Simulation summary

When a neutral Ga self-interstitial (Ga$_\text{i}$) in Ga$_3$CoLa$_3$Ge$_2$ (P31m, No. 157) (vs. pure elements, 27 atoms/cell) is calculated with DFT (LDA) (remark: doubtful: it includes the strain energy of another functional's geometry), the defect formation enthalpy ΔH$_f$ is -0.11 eV. When a neutral Cl vacancy (VCl) in a sheet of HgTeCl (vs. pure elements, 36 atoms/cell) is calculated with SG4 (remark: doubtful: it includes the strain energy of another functional's geometry), the defect formation enthalpy ΔH$_f$ is 2.25 eV.